Calculated properties

IGZO in P2/m, #10, Sn incorporated on the In sublattice adjacent to a native O interstitial, Ga and Zn ordered in rows, charge +1, on the In site with 6 O at 2.15 to 2.21 Å and the O site with 1 Ga at 1.94 Å and 3 In at 2.21 to 2.23 Å, atom: O with 1 O at 1.45 Å, 1 Ga at 1.91 Å and 1 In at 2.18 Å, part of the defect by r²SCAN -> ground-state partial charge on oxygen from Bader analysis -0.68 e